Within r2SCAN meta-GGA, the Ti_Hf-N_i associate in monoclinic HfO2 in P21/c, no. 14 (net magnetization 1 μB (q = -2), 0 μB (q = -3), metastable geometry for q = -2) (remark: one charge is never the lowest (negative U); the same atoms are lower as another defect; the host also self-traps holes; such energies were too low in their lab check) is found to have a vertical luminescence energy for valence-band hole capture, initial defect charge -3 of 0.54 eV and an E_opt (vertical), hole photoionization to the valence band from charge -2 of 3.66 eV.